Computed values

When an In atom (bonded to 5 O at 2.04 to 2.46 Å; 2.9 Å from the defect's centre; 1.0 Å into the amorphous InGaZnO4 from the interface) at an O vacancy with added H (charge +3; 1.6 Å into the amorphous InGaZnO4 from the interface) in a stack of non-crystalline Al2O3 layer over a non-crystalline InGaZnO4 underlayer is calculated with HSE (remark: one small model of the interface; includes a wider rearrangement of the stack; an unsure alignment; atoms move off their sites; the passivant doesn't stay bonded at the defect), the q_IAO(In) in the ground state is 1.27 e. We ran HSE on an In atom (bonded to 4 O at 2.03 to 2.22 Å; 2.9 Å from the defect's centre; 5.7 Å into the amorphous InGaZnO4 from the other interface) at an O vacancy with added Cl (charge +1; 6.4 Å into the amorphous InGaZnO4 from the interface) in a stack of simulation model 2 of a non-crystalline SiO2 layer over non-crystalline InGaZnO4 (remark: one small model of the interface; includes a wider rearrangement of the stack) and found that its q_IAO(In) in the ground state is 1.18 e.